DFT results

## tetragonal PuPd$_{2}$Si$_{2}$ (I4/mmm, #139), (110) plane strained biaxially by +1.6%
GGA-PBEsol results
strain perpendicular to the (110) plane: -2.095 %

## 9R-zinc sulfide (R3m, #160)
WC results
electron band mass: 0.17 mₑ
experimental value: ZnS (phase not stated): electron mass 0.28 m_e (at Γ)